DFT results

| Compound | Case | Method | Remark | Quadrupole coupling C_Q of ⁶⁷Zn [MHz] | Field-gradient asymmetry η |
|---|---|---|---|---|---|
| amorphous InGaZnO4 (a-InGaZnO4) | Zn atom (bonded to 5 O; 3.90 Å from the defect) at interstitial H (charge -1; as H on metal; nearest metals In at 1.8 Å, Zn at 2.0 Å, Ga at 2.9 Å, Ga at 3.0 Å and Ga at 3.2 Å) | DFT (r2SCAN) | such values missed their lab check; a learned potential made the glass; usually not the lowest form at this charge; includes a lasting rearrangement of the glass | -10.3 | 0.78 |